Simulation summary

compound; theory; specific resistance [fΩ m²]
a Σ11(113) grain boundary in Cu with S in hole 1; LDA (SIESTA, unrelaxed, minimal basis); 2.245
Cu Σ13(510) grain boundary; LDA (SIESTA, unrelaxed, basis: double-ζ polarised); 0.1163
Σ3(112) grain boundary in Cu with O at interstitial site 1; LDA (CP2K, on a learned potential's structure); 1.126
Σ3(112) grain boundary in W with Si at interstitial site 1; r2SCAN (our DFT code, on a learned potential's structure); 1.997
Cu Σ17(530) GB with interstitial C at site 2 and substitutional O at the small-volume site; LDA (CP2K, on a learned potential's structure); 0.7067
(101̄4) Ru GB with F solute occupying the substitutional site with less free volume; LDA (SIESTA, on a learned potential's structure, single-ζ); 0.7105
(10-13) grain boundary in Ru, second form, with S for its roomy atom and C for its tight atom; r2SCAN (CP2K, on a learned potential's structure); 0.735
a Σ17(530) grain boundary in Mo with S for its roomy atom and S for its tight atom; LDA (SIESTA, on a learned potential's structure, single-ζ); 1.033
Rh Σ9(221) GB + Cl_i (site 1) + Si_i (site 2); LDA (CP2K, on a learned potential's structure); 0.7907
Ru (112̄2) GB with V_Ru (loose site); LDA (SIESTA, on a learned potential's structure, single-ζ); 0.6115
Σ9(221) copper grain boundary with oxygen in interstice 1 and sulfur substituted at the tight site; LDA (SIESTA, on a learned potential's structure, single-ζ); 1.345
second structural variant of the Σ5(310) rhodium grain boundary; LDA (SIESTA, unrelaxed, basis: double-ζ polarised); 0.4549
Σ5(310) GB in Mo with interstitial O at site 3; LDA (SIESTA, on a learned potential's structure, single-ζ); 0.8486
a Σ5(310) grain boundary in Co with its tight atom taken out; LDA (SIESTA, on a learned potential's structure, single-ζ); 0.6206
a Σ9(114) grain boundary in W with Si in hole 1 and C in hole 3; LDA (SIESTA, on a learned potential's structure, single-ζ); 1.585
Σ5(210) GB in Cu with interstitial C at site 2; LDA (SIESTA, unrelaxed, minimal basis); 0.6993